* bond scission of adsorbed CHNH that gives HCN* and H* on rhodium (111): r2SCAN+rVV10//rev-vdW-DF2 (remark: the same calculation in rev-vdW-DF2 missed its lab check; the slab's lower magnetic state isn't used) activation barrier from the adsorbed reactant 1.23 eV
* CH3 on the nitrogen site in freestanding monolayer h-BN: rev-vdW-DF2 (remark: the same atoms are lower as another defect; such values missed their lab check) transition level above valence band (+2/0) -1.47 eV, transition level relative to the vacuum level (+2/0) -7.44 eV, transition level above valence band (0/-2) 4.93 eV, transition level relative to the vacuum level (0/-2) -1.04 eV